Task: estimate the GGA-PBEsol result for Co2Al2SiGe [Imma].
Answer: alloy formation enthalpy from the P4/nmm parent compounds CoAlGe and CoAlSi 4.101 meV per atom, isotropic Poisson ratio (VRH) 0.263, longitudinal wave velocity of the polycrystalline aggregate 6.433 km s⁻¹, shear sound speed (polycrystalline) 3.651 km s⁻¹ and Θ_D (elastic) 508.1 K